DFT results

Q: What does PBEsol on HSE06 geometries give for $\mathrm{Pd_{Mg}}$ in B1 magnesium oxide (charge +1, spin 1/2, about D4h symmetry)?
A: The spin population summed over all Mg atoms is 0.02 electrons, the spin population summed over all O atoms is 0.43 electrons and the spin population summed over all Pd atoms is 0.55 electrons.